Calculated properties

Within r²SCAN+rVV10, a loss peak (mostly the antisymmetric Si-N stretch of N bonded to Hf and two Si) in the infrared difference spectrum (after less before, reacting groups only, field normal to the surface, 20 cm-1 line width) of the step N-H* + N-HfCl3* → (N)2HfCl2* + HCl (earlier: HfCl4 binds at N-H and loses Cl as HCl) on β-Si3N4(0001) with NH2 and NH coverages of 6.0 and 6.0 nm⁻² (1.5 nm² surface cell) (remark: such values missed their lab check in r2SCAN+rVV10; the product may have lower forms) is found to have a harmonic wavenumber of 1044 cm-1.
Within RPBE at r²SCAN's lattice, N_i-Ge_Al in w-aluminum nitride (charge -2, Cs symmetry, local vibrational mode: the highest of 2, mostly of atoms other than the defect's N) is found to have a harmonic wavenumber of 1027 cm-1.
N_O-Mg_Al in corundum (aluminum oxide) (charge +2, C1 symmetry, local vibrational mode: the only one) was studied in RPBE at r²SCAN's lattice (remark: its lab check passed, but had no case like this; may lie within the host's longitudinal optical band), where its harmonic wavenumber equals 882 cm-1.
Within rev-vdW-DF2, the band of the Si-O stretch of OH bonded to Si (mixed with the bend of OH bonded to Si; motion of the slab's own bonds; the higher in wavenumber of 2 such; one mode per cell) at the reacting site after the step O-H* + O-MoCl4* → (O)2MoCl3* + HCl (earlier: MoCl5 binds at O-H and loses Cl as HCl) on a-SiO2 surface at a coverage of 4.1 OH/nm² (1.5 nm² surface cell) (remark: such values missed their lab check in r2SCAN+rVV10; one small patch, and a learned potential made the glass; another conformer than in r2SCAN+rVV10; the product may have lower forms) is found to have a harmonic wavenumber of 1042 cm-1.
The band of the symmetric Si-B stretch of BH2 bonded to two Si (one mode per cell) at the reacting site after the step B2H6(g) → BH3* + BH3(g) (at the two atoms of one dimer (bare Si and bare Si)) on H/Si(001)-(2×1) (fully covered apart from the reacting sites) (2.4 nm² surface cell) was studied in r²SCAN+rVV10 (remark: the product may have lower forms), where its harmonic wavenumber equals 599 cm-1.
Si_Ga-In_Ga in monoclinic gallium(III) oxide (charge +1, at a 6-fold site of Ga and a 4-fold site of Ga, C1 symmetry, local vibrational mode: the 2nd highest of 4) was studied in PBEsol at r²SCAN's lattice (remark: its lab check passed, but had no case like this), where its harmonic wavenumber equals 879 cm-1.
The band of the antisymmetric deformation of CH3 bonded to N (the lower in wavenumber of 2 such; 2 modes per cell) at the reacting site after the step SiMe3(NMe2) → SiMe3* + NMe2* on clean Mo(110) (1.1 nm² surface cell) was studied in DFT (PBEsol) (remark: such values missed their lab check in r2SCAN+rVV10; the product may have lower forms), where its harmonic wavenumber (intensity-weighted mean) equals 1302 cm-1.
Within DFT (PBEsol), the band of the Mo-O stretch of O bonded to Mo (one mode per cell) at the reacting site after the step O-H* + O-MoO2Cl* → (O)2MoO2* + HCl (earlier: MoO2Cl2 binds at O-H and loses Cl as HCl) on hydroxylated (-111) surface of monoclinic HfO2 with 2.3 terminal OH/nm² and 2.3 bridging OH/nm² (1.3 nm² surface cell) (remark: such values missed their lab check in r2SCAN+rVV10; other bonds also changed, which the equation doesn't show; the product may have lower forms) is found to have a harmonic wavenumber of 997 cm-1.
Within r²SCAN+rVV10, a loss peak (mostly the antisymmetric deformation of CH3 bonded to C) in the infrared difference spectrum (after less before, reacting groups only, field normal to the surface, 20 cm-1 line width) of the step Et* + H* → C2H6 (earlier: C2H6 dissociates at a bond to H) on clean Ir(111) (1.0 nm² surface cell) (remark: such values missed their lab check in r2SCAN+rVV10; the product may have lower forms) is found to have a harmonic wavenumber of 1435 cm-1.
The band of the bend of CH bonded to two C and Ru (the 5th highest in wavenumber of 7 such; one mode per cell) at the reacting site after the step C5H5* → C5H4* + H* (earlier: Cp is adsorbed alone) on bare Ru(0001) (1.0 nm² cell) was studied in rev-vdW-DF2 (remark: such values missed their lab check in r2SCAN+rVV10; the product may have lower forms), where its harmonic wavenumber equals 847 cm-1.
The band of the bend of CH bonded to two C and Ta (mixed with the C-C stretch of CH bonded to two C and Ta; bend of CH bonded to two C and two Ta; the higher in wavenumber of 2 such; one mode per cell) at the reacting site after the step RuCp2 → Ru(C5H5)* + C5H5* on clean Ta(110) (1.2 nm² surface cell) was studied in rev-vdW-DF2 (remark: such values missed their lab check in r2SCAN+rVV10; the product may have lower forms), where its harmonic wavenumber equals 1280 cm-1.
Be_i-Sc_Ga in wurtzite gallium(III) nitride (space group #186) (charge +2, Cs symmetry, local vibrational mode: the 4th highest of 7, mostly of atoms other than the defect's Be, in a phonon gap) was studied in DFT (r2SCAN) (remark: its lab check passed, but had no case like this), where its harmonic wavenumber equals 502 cm-1.
Within DFT (PBEsol), V_W-P_Se in 2H-tungsten diselenide (space group #194) (2H polytype, at the measured lattice, charge -1, Cs symmetry, local vibrational mode: the highest of 2) (remark: the ground state's spin is unsure) is found to have a harmonic wavenumber of 389 cm-1.
Within HSE06 at r²SCAN's lattice, Si_Hf-Mg_Hf in HZO (HfZrO4) (space group #7) (polar orthorhombic phase, Hf and Zr in alternate (001) planes, charge -2, C1 symmetry, local vibrational mode: the 3rd highest of 3, mostly of atoms other than the defect's Si) (remark: its lab check passed, but had no case like this) is found to have a harmonic wavenumber of 854 cm-1.
A gain peak (mostly the antisymmetric deformation of CH3 bonded to Si) in the infrared difference spectrum (after less before, reacting groups only, field normal to the surface, 20 cm-1 line width) of the step SiMe3(NMe2) → SiMe3* + NMe2* on bare Au(111) (1.2 nm² cell) was studied in r²SCAN+rVV10 (remark: such values missed their lab check in r2SCAN+rVV10; the real surface's full reconstruction is left out; the product may have lower forms), where its harmonic wavenumber equals 1441 cm-1.
Within rev-vdW-DF2, the band of the torsion of CH3 bonded to N (one mode per cell) at the reacting site after the step SiMe3* → SiMe2* + Me* (earlier: SiMe3(NMe2) dissociates at its bond to NMe2) on clean Al(111) (1.1 nm² surface cell) (remark: such values missed their lab check in r2SCAN+rVV10; the product may have lower forms) is found to have a harmonic wavenumber of 296 cm-1.
Within DFT (PBEsol), the band of the symmetric N-C stretch of CH3 bonded to N (one mode per cell) at the reacting site before the step NMe2* + H* → HNMe2 (earlier: HNMe2 dissociates at a bond to H) on bare Rh(111) (1.0 nm² cell) (remark: such values missed their lab check in r2SCAN+rVV10) is found to have a harmonic wavenumber of 921 cm-1.
H_i-Ti_Mg in rock-salt magnesia (charge 0, C3v symmetry, local vibrational mode: the 2nd highest of 2, 2-fold degenerate) was studied in PBEsol at r²SCAN's lattice, where its harmonic wavenumber equals 1532 cm-1.
H_i-S_P in zinc-blende gallium(III) phosphide (charge 0, C3v symmetry, local vibrational mode: the 3rd highest of 3 found about its light atoms, 2-fold degenerate, in a phonon gap) was studied in RPBE at r²SCAN's lattice (remark: its lab check passed, but had no case like this), where its harmonic wavenumber (64-site cell, one k-point) equals 292 cm-1.
Within rev-vdW-DF2, the band of the rock of CH3 bonded to Si (the highest in wavenumber of 4 such; one mode per cell) at the reacting site after the step SiMe3(NMe2) → SiMe3* + NMe2* on clean InP(110) slab (1.5 nm² surface cell) (remark: the product may have lower forms) is found to have a harmonic wavenumber of 862 cm-1.
The band of the antisymmetric C-H stretch of CH3 bonded to Si (6 modes per cell) at the reacting site after the step SiMe3(NMe2) → SiMe3* + NMe2* on W(110), with half a layer of O in threefold hollows (2×1) (1.1 nm² cell) was studied in rev-vdW-DF2 (remark: such values missed their lab check in r2SCAN+rVV10; the product may have lower forms), where its harmonic wavenumber (intensity-weighted mean) equals 3002 cm-1.
The band of the bend of CH bonded to two C and two Co (mixed with the bend of NH bonded to C and two Co; bend of CH bonded to two C; the higher in wavenumber of 2 such; one mode per cell) at the reacting site after the step aniline → NHPh* + H* (aniline dissociates at a bond to H) on clean Co(0001) (0.8 nm² surface cell) was studied in r²SCAN+rVV10 (remark: such values missed their lab check in r2SCAN+rVV10; the product may have lower forms), where its harmonic wavenumber equals 1280 cm-1 and its harmonic wavenumber with D in place of H equals 1010 cm-1.
A gain peak (mostly the antisymmetric Si-O stretch of O bonded to two Si) in the infrared difference spectrum (after less before, reacting groups only, field normal to the surface, 20 cm-1 line width) of the step O-H* + SiMe3(NMe2) → O-SiMe3* + HNMe2 on Si0.5Ge0.5(100), with OH on each dimer's Si and H on its Ge, on alternate sides of the row (1.2 nm² cell) was studied in r²SCAN+rVV10 (remark: one random arrangement of the alloy; the product may have lower forms), where its harmonic wavenumber equals 1050 cm-1.
The band of the Si-C stretch of CH3 bonded to Si (mixed with the rock of CH3 bonded to Si; 2 modes per cell) at the reacting site after the step O-H* + O-SiMe2(NMe2)* → (O)2SiMe2* + HNMe2 (earlier: SiMe2(NMe2)2 binds at O-H and loses NMe2 as HNMe2) on a-InGaZnO4 surface at a coverage of 6.9 OH/nm² (1.2 nm² surface cell) was studied in DFT (PBEsol) (remark: such values missed their lab check in r2SCAN+rVV10; one small patch, and a learned potential made the glass; the product may have lower forms), where its harmonic wavenumber (intensity-weighted mean) equals 646 cm-1.
Within DFT (r2SCAN), Mg_Si in 4H-silicon carbide (4H polytype, charge 0, C3v symmetry, local vibrational mode: the 2nd highest of 3, mostly of atoms other than the defect's Mg, 2-fold degenerate, in a phonon gap) (remark: its lab check passed, but had no case like this) is found to have a harmonic wavenumber of 661 cm-1, a harmonic wavenumber (96-site cell, one k-point) of 652 cm-1 and a harmonic wavenumber (²⁶Mg in place of ²⁴Mg at the defect's Mg) of 660 cm-1.
Within HSE06 at r²SCAN's lattice, Sn_Ga-N_As in zinc-blende gallium(III) arsenide (charge 0, C3v symmetry, local vibrational mode: the highest of 2, 2-fold degenerate) is found to have a harmonic wavenumber (64-site cell, one k-point) of 471 cm-1.